orthorhombic HAsO<sub>2</sub> (metaarsenious acid) [Pna2<sub>1</sub>] was studied in r²SCAN+D4, where its density equals 3.55 g/cm³ and its energy above competing phases equals 15 meV/atom.

Within GGA-PBEsol, orthorhombic YNiSi<sub>2</sub> [Cmcm] is found to have a density of 5.34 g/cm³ and a states at Fermi level of 0.38 per eV per atom.